Calculated properties

crystal; space group; case; method; remark; result; measured
TaVP2; P4/mmm; -; PET-OMat-S (machine-learned potential); not the ground state; softest optical mode frequency at q = 0 (negative if unstable) -128.6 cm^-1; -
RhRu3; Pm-3m, No. 221; -; PET-OMat-S (machine-learned potential); -; softest optical mode frequency at q = 0 (negative if unstable) 115.3 cm^-1; -
K2Se3; Cmc21, No. 36; -; CHGNet 0.3.0 (machine-learned potential); doubtful: it relaxed to a cell whose proportions differ from the given one's by over 8%; softest optical mode frequency at q = 0 (negative if unstable) 13.05 cm^-1; -
Ti2PtPdSi4; Pm; -; PET-MAD-S 1.6 (machine-learned potential); -; softest optical mode frequency at q = 0 (negative if unstable) 71.70 cm^-1; -
GeHf5N8; I-4, No. 82; -; DFT-LDA; -; "softest optical mode frequency at q = 0 (negative if unstable) -61.29 cm^-1; average high-frequency dielectric constant 8.718; directionally averaged long-wavelength refractive index 2.953"; -
Sb2SeTe2; -; two-dimensional structure, ε_biax = +0.75% in plane; DFT-LDA; -; softest optical mode frequency at q = 0 (negative if unstable) 51.33 cm^-1; -
C2Ge2Pb3Sn; P3m1, No. 156; -; PET-OMat-S (machine-learned potential); -; softest optical mode frequency at q = 0 (negative if unstable) 32.03 cm^-1; -
ordered W0.5Mo0.5S2; -; two-dimensional structure, ε_biax = +4% in plane; DFT (PBEsol); -; softest optical mode frequency at q = 0 (negative if unstable) 133.0 cm^-1; -
In3GaAl2Sb6; P-4m2; +2% biaxial strain in the (001) plane, other dimensions held; MACE-MPA-0 (machine-learned potential); -; softest optical mode frequency at q = 0 (negative if unstable) 34.74 cm^-1; -
NiSi; Pmmn, No. 59; -2.25% strain applied along the [100] axis; DFT (PBEsol); -; softest optical mode frequency at q = 0 (negative if unstable) 174.1 cm^-1; -
GeO4Ti; Cmmm, No. 65; -; DFT (PBE); -; softest optical mode frequency at q = 0 (negative if unstable) 66.51 cm^-1; -
willemite-II N4Si3; -; -1% equibiaxial strain in (001); DFT (PBEsol); -; "softest optical mode frequency at q = 0 (negative if unstable) 270.2 cm^-1; average high-frequency dielectric constant 4.721; directionally averaged long-wavelength refractive index 2.173; optical birefringence (extraordinary minus ordinary) 0.007"; "unstrained N4Si3 (amorphous): refractive index 2.041 (at 496 nm); unstrained N4Si3 (phase not stated): electronic permittivity 4"
BiO6Sn2Ta; Fm-3m, No. 225; -; DFT (PBEsol); -; softest optical mode frequency at q = 0 (negative if unstable) -232.7 cm^-1; -
antifluorite Li2O; -; +2% equibiaxial strain in (111); PET-MAD-S 1.6 (machine-learned potential); -; softest optical mode frequency at q = 0 (negative if unstable) 419.6 cm^-1; -
alpha-Ga; -; under 4 GPa pressure; PET-OMat-S (machine-learned potential); -; softest optical mode frequency at q = 0 (negative if unstable) 73.32 cm^-1; -
ordered Ga0.25Al0.75As; Amm2, No. 38; +2.4% equibiaxial strain in (100), other strain components zero; GFN1-xTB (tight binding); -; softest optical mode frequency at q = 0 (negative if unstable) 46.43 cm^-1; -
N2NbSY; P-6m2, No. 187; +0.5% strain applied along the [0001] axis; DFT (PBEsol); -; softest optical mode frequency at q = 0 (negative if unstable) 72.34 cm^-1; -
HfNbO4; I41/amd; -; SevenNet-0 (machine-learned potential); -; softest optical mode frequency at q = 0 (negative if unstable) -159.7 cm^-1; -
Al3O6Sc; Cm, No. 8; -; MACE-MPA-0+D3(BJ) (machine-learned potential); -; softest optical mode frequency at q = 0 (negative if unstable) 87.25 cm^-1; -
La5YO9; R3; -; SevenNet-0 (machine-learned potential); -; softest optical mode frequency at q = 0 (negative if unstable) 62.36 cm^-1; -
Ga4Al2P3As3; Pm; -; DFT (PBEsol); -; softest optical mode frequency at q = 0 (negative if unstable) 61.80 cm^-1; -
Al5As6In2P; Cm, No. 8; -; PET-OMAD-S+D3(BJ) (machine-learned potential); -; softest optical mode frequency at q = 0 (negative if unstable) 38.94 cm^-1; -
ordered Na0.75Li0.25Br; P-43m, No. 215; -; MACE-MPA-0 (machine-learned potential); -; softest optical mode frequency at q = 0 (negative if unstable) 40.83 cm^-1; -
scheelite O4SrW; -; under 4 GPa pressure; DFT (PBE); -; softest optical mode frequency at q = 0 (negative if unstable) 72.68 cm^-1; -
SnSiO4; P-3m1; -; SevenNet-0 (machine-learned potential); -; softest optical mode frequency at q = 0 (negative if unstable) -249.5 cm^-1; -
Cd2PCl; R3m; -; PET-OMat-S (machine-learned potential); -; softest optical mode frequency at q = 0 (negative if unstable) 36.14 cm^-1; -
Li2NbSe6Ta; R-3, No. 148; -; SevenNet-l3i5 (machine-learned potential); -; softest optical mode frequency at q = 0 (negative if unstable) -60.73 cm^-1; -
Ba2SrTi3O9; Pmm2; -; SevenNet-0 (machine-learned potential); -; softest optical mode frequency at q = 0 (negative if unstable) -39.01 cm^-1; -
O3ScTi; R-3c, No. 167; -; MACE-MPA-0 (machine-learned potential); -; softest optical mode frequency at q = 0 (negative if unstable) -255.8 cm^-1; -
ORb; P-62m, No. 189; -; DFT (PBEsol); -; "softest optical mode frequency at q = 0 (negative if unstable) 63.80 cm^-1; average high-frequency dielectric constant 2.845; directionally averaged long-wavelength refractive index 1.687; optical birefringence (extraordinary minus ordinary) 0.052"; -
lonsdaleite Ge; -; +0.8% strain applied along the [11-20] axis; GFN1-xTB (tight binding); -; softest optical mode frequency at q = 0 (negative if unstable) 49.01 cm^-1; -
AlInNSb; P3m1, No. 156; -2% strain applied along the [0001] axis; PET-OMat-S (machine-learned potential); -; softest optical mode frequency at q = 0 (negative if unstable) 59.47 cm^-1; -